| formula | space group | theory | result |
|---|---|---|---|
| KYVBr6 | P-31c | r2SCAN+U+rVV10 | electron DOS mass m<sub>de</sub> 8.5 m0; 300 K effective density of conduction-band states N<sub>C</sub> 6.2e+20 cm⁻³; energy of the next same-spin conduction band above the lowest conduction band 0.00 eV; energy distance to the bottom of the conduction band of opposite spin 0.08 eV; effective hole mass 26 m0; valence-band density-of-states effective mass 16 m0 |
| Rb2CoPt2S4 | C2/m | r2SCAN+rVV10 | electron DOS mass m<sub>de</sub> 6.7 m0; 300 K effective density of conduction-band states N<sub>C</sub> 4.3e+20 cm⁻³; energy of the next same-spin conduction band above the lowest conduction band 0.02 eV; effective hole mass 6.0 m0; valence-band density-of-states effective mass 7.0 m0; valence band effective density of states N<sub>v</sub> at 300 K 4.7e+20 cm⁻³ |